| formula | case | theory | remark | binding energy (positive if bound) relative to interstitial H 6.8 Å into the 4H-SiC (Fermi level at the VBM of 4H-SiC) [eV] | binding energy (positive if bound) relative to interstitial H 6.8 Å into the 4H-SiC (Fermi level at mid-gap of 4H-SiC) [eV] | binding energy (positive if bound) relative to interstitial H 6.8 Å into the 4H-SiC (Fermi level at the CBM of 4H-SiC) [eV] |
|---|---|---|---|---|---|---|
| near-interface C dangling bond (three C–Si back bonds) in SiO2/4H-SiC(11-20) after H addition | 0.9 Å from interface 2, 4H-SiC side | HSE06 | one site in one model; a lower structure may be missing; this method missed its lab check | 2.64 | 4.21 | 1.95 |